Calculated properties

Task: estimate the PBEsol ΔSCF on r²SCAN+rVV10 geometries result for a surface Ta atom (bonded to 10 Ta, and to N of the adsorbate; 0.1 Å above the adsorbate-free surface's top heavy atom) beside intact adsorbed aniline on bare (110)-oriented tantalum surface (coverage 0.81 per nm²) (remark: its lab check passed, but had no case like this).
Answer: core-level Ta 4f7/2 binding energy (from the Fermi level, calibrated to one measured line) 22.14 eV and core-level Ta 4f7/2 binding-energy shift (relative to the substrate's own line) 0.58 eV

Task: estimate the RPBE ΔSCF on r²SCAN+rVV10 geometries result for a surface Ta atom (bonded to 5 N, and to O of the adsorbate; 0.6 Å below the adsorbate-free surface's top heavy atom; one of 2 alike) beside intact adsorbed CF3COOH on adsorbate-free cubic-phase TaN(100) with structural distortion (coverage 0.65 per nm²) (remark: its lab check passed, but had no case like this; the thin slab distorts; the surface is metastable, as it has a lower form; the slab is probably too thin, so it may be 0.4 eV off; its calibration, in a metal, may not carry over).
Answer: core-level Ta 4f7/2 binding energy (from the Fermi level, calibrated to one measured line) 23.97 eV